DFT results

With r2SCAN meta-GGA, we obtain for the (010) surface of ZrGeO4 in P21/c (9.3 Å film) an electron affinity of 4.42 eV.